Simulation summary

According to rev-vdW-DF2, the reaction Al(CH3)3* + NiCl2* → Al(CH3)3Cl* + NiCl* on Al-terminated Ni2Al3(10-11) (remark: further bonds break past the saddle) has a r(Ni···Cl) of the scissile bond in the transition structure of 3.04 angstrom, an Al–Cl distance in the transition state, forming bond of 3.53 angstrom, an absolute value of the transition-state imaginary frequency, frozen slab of 70 cm-1, a net Bader charge on the adsorbate in the activated complex of -3.37 e and a zero-point energy contribution to the forward activation barrier of 0.00 eV. According to rev-vdW-DF2, the reaction Ni(tmeda)Cl2* → Ni(tmeda)Cl* + Cl* on Ni/Si-terminated NiSi(010) (axes b < a < c) (tmeda: tetramethylethylenediamine) (remark: the barrier may be too low, as DFT didn't follow the whole path; it probably has a faster way to split) has a r(Ni···Cl) of the scissile bond in the transition structure of 2.60 angstrom, an absolute value of the transition-state imaginary frequency, frozen slab of 69 cm-1, a net Bader charge on the adsorbate in the activated complex of -0.55 e and a zero-point energy contribution to the forward activation barrier of -0.02 eV.